Task: estimate the PET-MAD-S 1.6 (machine-learned potential) result for the thallium gallium arsenide TlGaAs2 (#123).
Answer: atomic volume 23.2 A^3/atom

Q: What does RPBE give for GaNbCGe (#160)?
A: The D(E) averaged from about 0.2 eV below to about 0.2 eV above E_F is 0.430 states/eV per atom and the average electron speed at the Fermi level is 6.066 10⁵ m/s.

Task: estimate the r2SCAN+D3(BJ) result for GeF4 (#139) (external pressure of 2 GPa).
Answer: m_h* (harmonic average over directions) 2.511 m₀

Task: estimate the HSE06@PBE result for SnGeSi2O8 (#35) (biaxial ε_∥ = -2%, (001) plane).
Answer: calculated smallest valence-to-conduction band gap at the same k-point 4.717 eV

Task: estimate the LDA result for rhombohedral Sb2Se3.
Answer: formation energy -0.23 eV atom⁻¹
Measurements on Sb2Se3 (Pnma) find a formation enthalpy of -128.7 kJ/mol (298.15 K).

Task: estimate the PBE result for the yttrium chromium oxide YCrO4 (#88) (+2% biaxial strain in (001), no Poisson relaxation).
Answer: mean nearest-neighbour (NN) spacing 1.843 Å, shortest bond length from Y to its first coordination sphere 2.402 Å and first-shell Y bond distance (max.) 2.439 Å

Q: What does PET-OMat-S (machine-learned potential) give for Ni2AgAl (Fm-3m)?
A: The elastic tensor component C11 is 138.2 GPa, the elastic tensor component C12 is 154.3 GPa and the elastic tensor component C44 is 63.75 GPa.

Q: What does MACE-MPA-0 (machine-learned potential) give for VSi3C4 (#156)?
A: The atomic volume is 10.8 A^3/atom.

Q: What does r2SCAN give for CsRbPdIBr5 (Imm2) (+1.5% shear strain between [010] and [100])?
A: The elastic strain energy is 0.155 meV/atom and the shearing stress is 0.094 GPa.

Task: estimate the PBEsol result for the scandium gallium yttrium nitride ScGa2Y3N6 (#12) (remark: doubtful).
Answer: electron effective mass 0.34 m₀

Q: What does LDA give for In2MnSnTe4 (I-42m) (+1.6% biaxial strain in the (001) plane)?
A: The calculated band gap E_g is 0.00 eV.

Task: estimate the r2SCAN+rVV10 result for the chromium selenide CrSe2 (#227).
Answer: formation energy -0.62 eV atom⁻¹

Task: estimate the r2SCAN+rVV10 result for GeBi3SbTe7 (#156) (remark: doubtful: it includes the strain energy of another functional's geometry).
Answer: formation energy -0.20 eV atom⁻¹

Q: What does PBE give for rock-salt TiN (Fm-3m) (remark: without LO-TO splitting)?
A: The highest phonon wavenumber at q = 0 (without LO–TO splitting) is 507 cm⁻¹.

Q: What does PET-MAD-S 1.6 (machine-learned potential) give for InGa2BP4 (P3m1) (P3m1 order with 30% unlike pairs)?
A: The energy relative to the P3m1 ordering with 20% unlike pairs is -0.846 meV/atom.

Q: What does PBEsol give for α-Fe?
A: The D(E) averaged from about 0.2 eV below to about 0.2 eV above E_F is 0.946 states/eV per atom, the average electron speed at the Fermi level is 4.138 10⁵ m/s, the spin polarisation near the Fermi level is 45.15 %, the Hill-averaged shear modulus G_H is 101.8 GPa, the Hill Young's modulus E_H is 264.8 GPa and the elastic tensor component C11 is 322.6 GPa.
Experiment gives Fe (Im-3m) a shear modulus of 82 GPa (α bcc), a Young's modulus of 211.4 GPa (bcc) and a C11 of 237 GPa (bcc, 250 K).